First-principles data

WIr$_{2}$B$_{3}$ (R32, #155) by r2SCAN → ΔH$_{f}$ -0.2 eV per atom
Be$_{7}$BP$_{3}$ (Amm2, #38) by r2SCAN → ΔH$_{f}$ -0.2 eV per atom